Computed values

We ran RPBE on r2SCAN geometries on Sc replacing Ti at a stacking fault with (001) fault plane in orthorhombic TiSi2 in Fddd, orthorhombic (fault vector 1/4[110], cell axes ordered b < a < c) (remark: not checked against measurements) and found that its segregation energy (on the site nearest the fault plane, negative if bound) is -0.025 eV and its segregation energy (on the lowest site near the fault, negative if bound) is -0.048 eV.
When Au-site Li at the energy barrier top for 1/6[11-2] shear on (111) in cubic Au in Fm-3m, cubic is calculated with PBEsol on r2SCAN geometries (remark: not checked against measurements), the segregation energy (on the site nearest the fault plane, negative if bound) is 0.072 eV and the segregation energy (on the lowest site near the fault, negative if bound) is 0.002 eV.
We ran RPBE on r2SCAN geometries on Zr substituting for Ru at the (10-12) coherent twin boundary in hexagonal Ru in P63/mmc, hexagonal (remark: not checked against measurements) and found that its segregation energy (on the tighter site in the fault plane, negative if bound) is 0.262 eV and its segregation energy (on the lowest site near the fault, negative if bound) is -0.967 eV.
When Sb_Si at the (111) intrinsic stacking fault in cubic SiC in F-43m, cubic (net charge +1 e) is calculated with PBEsol on rescaled r2SCAN geometries (VASP) (remark: not checked against measurements; uncertain by about 0.01 eV from the potential step across the fault), the segregation energy (on the site nearest the fault plane, negative if bound, from the side of the polar fault on which the guest's energy is lower) is 0.105 eV and the segregation energy (on the lowest site near the fault, negative if bound, from the side of the polar fault on which the guest's energy is lower) is 0.031 eV.